First-principles data

AlCoIrTa (space group R3m), substitutional zinc impurity at the aluminum site (ZnAl), 1-in-8 replacement / HSE06 (remark: doubtful: it includes the strain energy of another functional's geometry) / energy of substitution 1.78 eV
hexagonal lanthanum(III) oxide, substitutional selenium impurity at the oxygen site (SeO) (6-fold site), 1-in-18 replacement / HSE06 / energy of substitution 2.55 eV
RhNb (space group P4/mmm), substitutional antimony impurity at the rhodium site (SbRh), 1-in-16 replacement / optB88-vdW (remark: doubtful: it includes the strain energy of another functional's geometry) / energy of substitution 0.76 eV
VTa2TiC3 (space group R3m), substitutional boron impurity at the carbon site (B_{C}) (next to 3 Ta and 3 V), 1-in-12 replacement / HSE06 / energy of substitution 0.28 eV
SnPtO4 (space group P2/m), Bi substituting for Sn, 1 in 4 / PBEsol / energy of substitution 2.47 eV
strontium zinc oxide (space group Pna2_1), substitutional hydrogen impurity at the oxygen site (HO) (site 1 of 2), 1-in-16 replacement / r2SCAN (remark: doubtful: the cells may differ in a second way, such as a distortion that only some of them made, so their differences needn't come from the stated change) / energy of substitution 4.65 eV
manganese mononitride (space group Fm-3m), substitutional bromine impurity at the nitrogen site (BrN), 1-in-16 replacement / HSE06 (remark: not the ground state; doubtful: it includes the strain energy of another functional's geometry) / energy of substitution 3.96 eV
AlB2As3 (space group I-4m2), substitutional lead impurity at the aluminum site (PbAl), 1-in-9 replacement / MS0 (remark: doubtful: it includes the strain energy of another functional's geometry) / energy of substitution 3.39 eV
In2Ag5Au (space group Pbam), substitutional cadmium impurity at the silver site (CdAg) (site 3 of 3), 1-in-20 replacement / MS-B86bl (remark: doubtful: it includes the strain energy of another functional's geometry) / energy of substitution 0.10 eV
Al6AsP5 (space group Cm), substitutional sulfur impurity at the phosphorus site (SP) (site 2 of 3), 1-in-15 replacement / PET-OMat-S (machine-learned potential) / energy of substitution -0.33 eV
Hf2Ti2CN3 (space group P4/mmm), Si substituting for C, 1 in 4 / LDA (remark: doubtful: it includes the strain energy of another functional's geometry) / energy of substitution 3.59 eV
Cr3Ir (space group Pm-3n), Bi substituting for Ir, 1 in 8 / OFR2 (remark: doubtful: it includes the strain energy of another functional's geometry) / energy of substitution 2.76 eV
Al3PdZr2 (space group R-3m), substitutional niobium impurity at the zirconium site (NbZr), 1-in-8 replacement / PET-MAD-S 1.6 (machine-learned potential) / energy of substitution 0.49 eV
Sc6AlSn (space group P4/mmm), Sb substituting for Sn, 1 in 4 / PBEsol / energy of substitution -0.19 eV
AgPt4Te8 (space group I-4m2), substitutional selenium impurity at the tellurium site (SeTe) (4-fold site), 1-in-16 replacement / PBEsol / energy of substitution -0.03 eV
Al6Ge5 (space group R-3c), Ga substituting for Ge (6-fold site), 1 in 30 / PBEsol+D3 (remark: doubtful: it includes the strain energy of another functional's geometry) / energy of substitution 0.33 eV
TiZrSe3Te (space group P3m1), substitutional niobium impurity at the titanium site (NbTi), 1-in-4 replacement / LDA (remark: doubtful: it includes the strain energy of another functional's geometry) / energy of substitution 0.94 eV
AlIn2PSb2 (space group I-4m2), substitutional germanium impurity at the aluminum site (GeAl), 1-in-5 replacement / r2SCAN+rVV10 (remark: doubtful) / energy of substitution 1.30 eV
NbIr (space group P4/mmm), Na substituting for Nb, 1 in 16 / HSE06 / energy of substitution 3.20 eV
Cu4Zr3Ge2 (space group P31m), substitutional platinum impurity at the copper site (PtCu) (9-fold site), 1-in-12 replacement / r2SCAN / energy of substitution -1.28 eV
Pt4ThLaSi4 (space group C2/m), substitutional arsenic impurity at the silicon site (AsSi) (site 2 of 2), 1-in-12 replacement / PBEsol / energy of substitution 0.14 eV
Si6CGe5 (space group C222), substitutional aluminum impurity at the silicon site (AlSi) (next to 1 C), 1-in-12 replacement / PBEsol+D3 (remark: doubtful: it includes the strain energy of another functional's geometry) / energy of substitution 0.01 eV
cubic perovskite MoBaO3 (space group Pm-3m), substitutional calcium impurity at the molybdenum site (CaMo), 1-in-8 replacement / HSE06 (remark: doubtful) / energy of substitution -2.65 eV
Ca3Ni3Ga8 (space group P-1), Zn substituting for Ga (7-fold site), 1 in 16 / r2SCAN / energy of substitution 0.36 eV